Simulation summary

When CHNH2 adsorbed on Si-terminated MnP-type RhSi(011) (axes b < a < c) is calculated with RPBE//rev-vdW-DF2 (remark: the same calculation in rev-vdW-DF2 missed its lab check), the energy of formation from CH4(g), NH3(g) and H2(g) is 1.80 eV.
We ran DFT (PBEsol) on monoclinic HfO2 (P21/c), 12.5% Ce on cation sites, with adjacent dopant planes stacked along the polar phase's c axis (σ = 0, Hf28Ce4O64 supercell) (remark: not checked against measurements) and found that its mean electronic dielectric constant is 5.27.
When the gas-phase reaction TiI4 + H2S → TiI3(SH) + HI is calculated with r²SCAN-D4//PBE0-D3(BJ) (remark: not checked against measurements; the barrier from the reactants' complex may be much higher), the one-step activation enthalpy at 298 K relative to the separated reactants is 68.9 kJ/mol.
When an anatase TiO2 supercell of 12 formula units with 1 Ti replaced by Ba and 1 O vacancy (most stable of the configurations tested, unstressed) is calculated with DFT (PBEsol) (remark: the same calculation in r2SCAN+rVV10 missed its lab check; the rutile cell is probably only metastable; the rutile cell is partly reconstructed; the rutile cell can't hold a distortion that may lower it; the anatase cell is partly reconstructed; these methods wrongly put other TiO2 phases below rutile), the energy with the rutile phase taken as zero is -162.3 meV per formula unit.
When an O atom (neighbours Ga at 1.81 Å (which has 4 O), Zn at 1.95 Å (4 O), In at 2.19 Å (6 O); H at 2.20 Å; 2.2 Å from the defect) at interstitial H (charge 0; as H on metal; nearest metals Zn at 1.7 Å, Ga at 2.1 Å, Zn at 2.8 Å, Ga at 3.2 Å and In at 3.4 Å) in amorphous InGaZnO4 quenched at 3 K/ps is calculated with HSE06 on r²SCAN geometries (remark: a learned potential made the glass; this form is never the stable one in HSE06), the s-like net spin within the atom's PAW radius is 0.004 electrons and the p component of the local spin magnetization in the PAW sphere is 0.088 electrons.
When the breaking of the Si-Si bond by HF in aqueous solution (SiGe modeled as the cluster Si(GeH3)(SiH3)(OH)-SiH3) (plus 3 explicit H2O, etchant conc. 1 M, proceeding associatively) is calculated with ωB97M-V/SMD//B3LYP-D4 (remark: this method missed its lab check), the gas-phase electronic contribution to ΔG‡ at 25 °C is 85.5 kJ/mol, the continuum solvation correction ΔΔG_solv to the free-energy barrier at 25 °C is -45.6 kJ/mol, the vibrational zero-point term in the activation Gibbs energy at T = 25 °C is 1.6 kJ/mol, the thermal enthalpy contribution to the Gibbs free energy of activation at 25 °C is 1.3 kJ/mol and the ΔG‡ − ΔH‡ at 25 °C (entropic term, −TΔS‡) is 47.6 kJ/mol.
We ran r2SCAN meta-GGA on RhScSi [Pnma, #62] (r2SCAN-relaxed structure, b < a < c) and found that its Sharvin conductance per unit area through the (111) plane is 0.321 ×10¹⁵ S/m².
When the reaction Cl* + SiH4 → H* + SiH3Cl on Si(100)-(2×1) with Cl-Si-Si-Cl surface dimers (one Cl per dimer atom) (1.18 nm² supercell) is calculated with rev-vdW-DF2//r²SCAN+rVV10 (remark: not checked against measurements), the reaction energy between isolated reactants and isolated products is 0.01 eV.
We ran r2SCAN meta-GGA on Ru [P63/mmc] (under a constant hydrostatic pressure of 4 GPa, in shear on (0001) along [1-100], other stresses relaxed, stress and strain counted from the hydrostatic state) (remark: not checked against measurements) and found that its ideal shear strength (first maximum of the true stress) is 18.5 GPa and its engineering shear strain γ at the ideal shear strength is 12.2 %.
We ran LAK ΔSCF on r²SCAN geometries on an In atom (neighbours O at 2.04, 2.05, 2.09, 2.13 and 2.21 Å; nearest metal Ga at 2.99 Å; 3.76 Å from the defect) at an O vacancy (charge +2; the missing O was bonded to 4 In; nearest metals In at 2.2 Å, In at 2.2 Å, In at 2.7 Å, In at 3.4 Å and In at 3.7 Å) in amorphous In-Ga-Zn oxide (In:Ga:Zn = 4:1:1) (remark: not checked against measurements; a learned potential made the glass; includes a lasting rearrangement of the glass; without the cell's charged background, about 0.2 eV higher per unit of positive charge) and found that its ΔBE(In 3d) relative to the In mean in the defect-free film is -0.68 eV.
We ran r²SCAN+rVV10 on the reaction O-TaCl4* + BH3 → O-TaHCl3* + BH2Cl (ligand swap with a co-reactant; following O-H* + TaCl5 → O-TaCl4* + HCl; the grafted Ta is bonded to one O and one OH of the surface) on low-cristobalite SiO2(101) with 4.9 single silanol groups per square nanometre (1.63 nm² surface cell) (remark: not checked against measurements) and found that its adsorption energy before reaction (negative if bound) is -0.87 eV, its energy of the separated products relative to the separated reactants is 0.57 eV, its overall reaction energy at the best site found, separated reactants to separated products is 0.35 eV, its reaction energy to the adsorbed product state, referenced to the separated reactants, before desorption is -0.13 eV and its desorption energy of the gas-phase product is 0.70 eV.
We ran r²SCAN+rVV10//rev-vdW-DF2 on SiF2N(CH3)2 adsorbed on Si-terminated C54-TiSi2(111) (remark: the same calculation in rev-vdW-DF2 missed its lab check) and found that its E_form relative to CH4, NH3, SiH4, HF and H2 gases is -2.30 eV.
We ran PBE0-D3(BJ) on r²SCAN+rVV10 geometries on the reaction P-O + H2O → P-OH + H-O of one molecule with one P-O bond in BPSG dielectric containing three boron and two phosphorus atoms per 14 silicon atoms (represented by Si28B6P4O75) (averaged over 3 representative bonds) (remark: the same calculation in r2SCAN+rVV10 missed its lab check on reaction energies; the glass is a bond-switching model) and found that its energy of the product minus that of the free molecule plus the empty glass is -0.42 eV.
We ran r²SCAN+rVV10 on rescaled rev-vdW-DF2 geometries on N diffusion into the Ni/Si-terminated NiSi(111) surface (axes b < a < c, 1.3 N atoms/nm², from its most stable site up to 2.15 Å deep to that 2.15 to 4.3 Å deep) (remark: not checked against measurements; a whole plane shifted sideways, so it may depend on the slab's size) and found that its overall activation energy (no ZPE) is 1.28 eV.
When t-platinum dibismuthide (at the r2SCAN equilibrium geometry) is calculated with LAK (remark: without dispersion, so weakly bound layers or chains may lie too far apart), the average Fermi velocity is 6.36 ×10⁵ m/s.
We ran transition-state theory on rev-vdW-DF2//r²SCAN+rVV10 on HfCl4 adsorbed on a full inhibitor layer of 1,2,4-triazole (bound by triazole → C2H3N3*; 2.7 per nm²) on bare tungsten(110) (1.48 nm² supercell) (remark: not checked against measurements; with estimated vibrations) and found that its Arrhenius E_des for intact molecular desorption at 250 °C is 1.46 eV, its log10(k_des/s⁻¹) for molecular desorption at 150 °C is 0.9, its log10(k_des/s⁻¹) for molecular desorption at 250 °C is 4.2 and its log10(k_des/s⁻¹) for molecular desorption at 350 °C is 6.5.
When the reaction O2* → 2 O* on Si-terminated NbSi2(10-12) is calculated with harmonic transition-state theory on RPBE//rev-vdW-DF2 (remark: the surface itself rearranges; it probably has a faster way to split; no saddle, as the path falls straight to the products), the log10(k_rev/s⁻¹) at 300 °C, per site at unit coverages is -28.4.
We ran ωB97M-V//r²SCAN+rVV10 with a CCSD(T) cluster correction on the reaction N-H* + ZrCl4 → N-ZrCl3* + HCl (first ligand exchange) on β-Si3N4(0001) with 6.0 NH2 and 6.0 NH per nm² (1.50 nm² cell) (remark: r2SCAN+rVV10 missed its lab check on barriers; a higher saddle may lie on the way; other bonds change too) and found that its ΔE‡ (from the adsorbed state) is 0.90 eV and its ΔE‡_overall, largest rise from any state to a subsequent one, desorption step included is 1.11 eV.
When Mo3Al8 [C2/m, #12] (off-stoichiometric, +0.2 at.% Al, cell angle beta = 101 deg) is calculated with r²SCAN + transition-state theory with r²SCAN vibrations (remark: this method missed its lab check on diffusion in compounds; a lower path may exist; uses lower magnetic states in which it wasn't relaxed), the activation energy for net-transport (not tracer) diffusion of Mo along the b axis at 300 °C is 4.12 eV, the log₁₀(Db / cm² s⁻¹) for net Mo transport at 100 °C (non-tracer) is -57.9, the log₁₀(Db / cm² s⁻¹) for net Mo transport at 300 °C (non-tracer) is -38.5, the log₁₀(Db / cm² s⁻¹) for net Mo transport at 400 °C (non-tracer) is -33.1, the frequency factor D0 of the molybdenum net-transport diffusivity (not the tracer value), b-axis direction is 0.006 cm²/s and the activation volume ΔV* of the net-transport diffusion coefficient of Mo along b (not the tracer coefficient) is 0.76 atomic volumes.
We ran HSE06-D3(BJ)//r²SCAN+rVV10 on the reaction [C6H6N]* + Ru(tmm)(CO)3 → [C6H6N]Ru(tmm)(CO)2* + CO (Ru(tmm)(CO)3 = tricarbonyl(trimethylenemethane)ruthenium) at a full inhibitor layer of aniline (bound by aniline + OH* → C6H6N* + H2O; 4.2 per nm²), less one molecule per cell, on amorphous HfO2 surface with an OH density of 6.7 nm⁻² (1.19 nm² supercell) (remark: not checked against measurements; from a constrained structure, not a true saddle; one patch of a glass that a learned potential made) and found that its apparent barrier (transition state vs. separated reactants) is 1.96 eV and its barrier height measured from the adsorbed state is 2.50 eV.
When the reaction Mo(cht)(CO)3 → C10H7MoO3* + H* (by C-H scission, on the surface's metal atoms; Mo(cht)(CO)3 = tricarbonyl(cycloheptatriene)molybdenum) at a full inhibitor layer of butylphosphonic acid (bound by BuPO3H2 → PC4H10O3* + ½ H2; 5.6 per nm²) on TiN(100) (clean surface) (10 Pa gas pressure, 1.78 nm² cell) is calculated with transition-state theory on r²SCAN+rVV10 (remark: not checked against measurements; a surface atom is drawn up, over an unknown barrier; from a constrained structure, not a true saddle; its electronic state is in doubt; with estimated vibrations), the log10(A / s⁻¹) for the reaction from the adsorbed state at 250 °C is 10.8 and the log10 of the forward rate constant from the adsorbed state (s⁻¹) at 250 °C is -82.1.
We ran binary-encounter-Bethe (BEB) theory on Hartree-Fock orbitals with an ωB97M-V threshold on gaseous Zn(OH)(Me-amd) (name: (N,N'-dimethylacetamidinato)(hydroxo)zinc) (remark: not checked against measurements) and found that its peak electron-impact total ionization cross section (TICS) is 18.0 Å² and its electron impact energy at maximum σ_ion is 84 eV.
We ran harmonic transition-state theory on rev-vdW-DF2 on the reaction AlH(CH3)2F* + TiF3* → Ti(CH3)F3* + AlH(CH3)F* on Al-terminated Al3Ti(110) (remark: this method missed its lab check on barriers) and found that its log10 of the forward rate coefficient in s⁻¹ per surface site at 200 °C, for unit coverages of the reactants is 8.4, its log10 of the forward rate coefficient in s⁻¹ per surface site at 300 °C, for unit coverages of the reactants is 8.9, its log10 of the forward rate coefficient in s⁻¹ per surface site at 400 °C, for unit coverages of the reactants is 9.2 and its log10(k_rev/s⁻¹) at 300 °C, per site at unit coverages is 4.5.
When gaseous WF2Cl2⁺ (doublet, cation of: dichlorodifluorotungsten) is calculated with ωB97X-D3(BJ), the charge on the W atom from Hirshfeld population analysis (HPA) is 0.95 e, the net charge on each F atom from Hirshfeld population analysis is -0.08 e, the net charge on each Cl atom from Hirshfeld population analysis is 0.11 e, the net Hirshfeld spin population at the W site is 0.73, the Hirshfeld spin density on each fluorine atom is 0.03 and the Hirshfeld spin density on each chlorine atom is 0.11.